Simulation summary

Ba3Au2Zn2P4 (#164), external pressure of 6 GPa
functional: DFT-LDA
density of electronic states g(E) within roughly 0.4 eV on either side of the Fermi level: 0.162 states/eV per atom

BaCaHg2Bi4 (#74)
functional: r2SCAN meta-GGA
remark: doubtful
density of electronic states g(E) within roughly 0.4 eV on either side of the Fermi level: 0.415 states/eV per atom